DFT results

r2SCAN meta-GGA predicts that KNaAl2Ge2 in P4mm, No. 99 has a lowest optical phonon at the zone centre (negative if imaginary) of 67.36 cm⁻¹.
r2SCAN meta-GGA gives C48H20Cl4 in P-1, No. 2 a theoretical band gap of 2.2 eV.
MACE-MPA-0 (machine-learned potential) predicts that TiCoCu in P4/nmm, No. 129 (remark: without LO-TO splitting) has a highest zone-center phonon frequency of 254 cm⁻¹.
MACE-MPA-0 (machine-learned potential) predicts that Sr2SnIrO6 in C2/m, No. 12 has a volume of 13 Å³ per atom.
RPA@r2SCAN predicts that HfSi in F-43m, No. 216 has an energy relative to the Pnma structure of 1338 meV/atom.
vdW-DF2 gives Co7GeSi6 in P4/mmm a density of states within about 0.4 eV of the Fermi level of 0.640 states/eV per atom, a spin polarisation near the Fermi level of -25.70 % and a largest spin moment on one atom of 0.526 μB.
DFT (PBEsol) predicts that Gd4PtHg2Ga in Pmmm (-1.5% uniaxial strain along [010]) has a lowest optical phonon at the zone centre (negative if imaginary) of 13.73 cm⁻¹.
r2SCAN+D3(BJ) predicts that In2Ga2N3As in Pm, No. 6 has a volume of 18 Å³ per atom.
DFT (PBEsol) predicts that RuIn3 in P42/mnm (+1% uniaxial strain along [100], other dimensions held) has a theoretical band gap of 0.2 eV.
r2SCAN meta-GGA predicts that Ba4As2O in I4mm, No. 107 has a theoretical smallest direct gap of 0.992 eV.
r2SCAN meta-GGA gives TaTiPt2 in P4/mmm, No. 123 a density of 15.78 g/cm³, a mean distance to the nearest neighbour of 2.750 Å, a lattice constant a of 4.868 Å, a lattice constant c of 2.750 Å and a mean distance from the Pt site to its 8 nearest neighbours of 2.784 Å.
rVV10 predicts that C4H8N10O8 in P-1, No. 2 (at 1 GPa) has a theoretical smallest direct gap of 2.541 eV.
PET-OMAD-S (machine-learned potential) gives SrRh6Sn3As in P-6m2, No. 187 (+2.25% shear strain between [11-20] and [1-100]) an energy relative to the unstrained cell of 1.631 meV/atom and a shear stress of 1.312 GPa.
RPA@r2SCAN predicts that Ti5ZnSi2 in I4/mmm has a formation energy of -0.3 eV per atom.
DFT (PBEsol) predicts that AuSi4P2 in C2/m, No. 12 has a volume of 17 Å³ per atom.
MACE-MPA-0 (machine-learned potential) predicts that TiNbInC in P-3m1 has a volume of 16 Å³ per atom.